DFT results

* Si (elemental silicon) (#227), ordered alloy with Pb on 1 of 16 Si sites, F-43m Si15Pb cell, zero net charge, (111)[11-2] shear deformation with all other strains free to relax: r2SCAN meta-GGA distance between the Si-Pb neighbours that the load stretches most (at 0% shear strain) 2.542 Å, distance between the Si-Pb neighbours that the load stretches most (at 1.4% shear strain) 2.543 Å, distance between the Si-Pb neighbours that the load stretches most (at 3.5% shear strain) 2.543 Å, distance between the Si-Pb neighbours that the load stretches most (at 7% shear strain) 2.548 Å, distance between the Si-Pb neighbours that the load stretches most (at 10.5% shear strain) 2.556 Å, distance between the Si-Pb neighbours that the load stretches most (at 14% shear strain) 2.565 Å